{"compound": "chlorine incorporated in place of oxygen in a low-density amorphous InGaZnO4 network (mass density 5.24 g/cm³)", "system": "mean over sites", "method": "HSE06 (relaxed in HSE06)", "remark": "a learned potential made the glass; not checked against measurements; only 4 of 8 sites gave a value; a lower hop is often missed; one hop doesn't show how mobile it is; the sites that gave a value needn't be typical", "lowest Cl hopping barrier, q = +1 [eV]": 1.49}